{"formula": "La2Ni4P3", "sg": "I-4m2", "case": "(100) surface, 7.9 Å film", "xc": "LDA", "remark": "doubtful: it includes the strain energy of another functional's geometry", "surface energy [J/m²]": 1.7}
{"formula": "TiNi2Al5", "sg": "I4/mmm", "xc": "r2SCAN", "volume [Å³ per atom]": 14}
{"formula": "Ge4Si3", "sg": "Cm, No. 8", "case": "aluminum dopant on a germanium site (AlGe) (site 6 of 8), 1/24 substitution", "xc": "HSE06", "calculated widest gap near the Fermi level [eV]": 0.860, "calculated gap between filled and empty levels [eV]": 0.000}
{"formula": "CaY2ZrP4", "sg": "P2/m, No. 10", "case": "neutral zirconium on the calcium site (ZrCa), 32-atom supercell, referenced to the pure elements", "xc": "LDA", "remark": "doubtful: it includes the strain energy of another functional's geometry", "formation energy [eV]": -0.8}
{"formula": "CsMgTlTe2", "sg": "C2/m, No. 12", "xc": "r2SCANh", "calculated band gap [eV]": 2.2}
{"formula": "KCaSbI6(11-20)", "sg": "P312, No. 149", "case": "3.9-Å-thick slab", "xc": "HSE06", "ionization potential [eV]": 6.5}
{"formula": "Cu2CoSiO5", "sg": "C2/m, No. 12", "xc": "HSE06", "remark": "doubtful", "net magnetic moment [μB per atom]": 0.3}
{"formula": "VCr", "sg": "Imma", "case": "(110) surface, 4.7 Å film", "xc": "PBEsol", "density of states within about 0.2 eV of the Fermi level [states/eV per atom]": 1.260}
{"formula": "FrLiHgSe2", "sg": "I-4m2", "case": "Bi substituting for Se, 1 in 10", "xc": "r2SCAN", "substitution energy [eV]": 2.2}
{"formula": "Cu2Ti3O8", "sg": "C2/m, No. 12", "case": "neutral titanium-site vacancy (VTi) (site 2 of 2), simulation box of 26 atoms", "xc": "PBEsol", "remark": "not the ground state; doubtful: the moment doesn't fit the electron count, so bands are partly filled on this k-mesh", "net spin moment of the cell [μB]": 2.242, "largest spin moment on one atom [μB]": 0.467}
{"formula": "PuOBr(100)", "sg": "P4/nmm, No. 129", "case": "10.1-Å-thick slab", "xc": "r2SCAN", "ionization potential [eV]": 3.2}
{"formula": "FePt2", "case": "(10-10)-oriented slab, thickness ~15 Å, Os replacing the outermost Fe atoms", "xc": "HSE06", "calculated band gap [eV]": 0.0}
{"formula": "AuGaSe2", "sg": "P42/m", "xc": "HSE06", "lattice constant a [Å]": 6.535, "lattice constant c [Å]": 6.396}
{"formula": "Ti4VAl2C3", "sg": "R3m", "case": "Si substituting for C (site 2 of 3), 1 in 12", "xc": "HSE06", "density of states within about 0.4 eV of the Fermi level [states/eV per atom]": 0.315}
{"formula": "Sc3CuCd3Si2", "sg": "P-62m, No. 189", "xc": "r2SCAN", "reflectance at 589 nm [%]": 51.67, "refractive index at 589 nm": 3.991, "extinction coefficient at 589 nm": 2.849, "refractive index at 193 nm": 1.037, "extinction coefficient at 193 nm": 2.270}
{"formula": "Sr2CoTcO6(100)", "sg": "I4/m, No. 87", "case": "8.2-Å-thick slab", "xc": "HSE06", "remark": "not the ground state; doubtful: it includes the strain energy of another functional's geometry", "surface energy [J/m²]": 0.7}